| compound | space group | case | method | theoretical band gap [eV] |
|---|---|---|---|---|
| Hf1 S6 V1 Zr1 | Cm | atomically thin sheet, 2 layers | HSEsol | 0.81 |
| Co5Pt6Cu | - | (010) film, about 11 Å thick ({110} on the underlying tetragonal axes), with Fe for the outermost Co | HISS | 0.00 |
| Bi2 Ca1 Nb1 O8 | Cmmm | (100) facet, 10.4 Å film | HSE06 hybrid DFT | 0.00 |
| Cd2 S1 Se1 | P3m1 | (11-20) facet, 6.3 Å film | HSE06@PBE | 2.69 |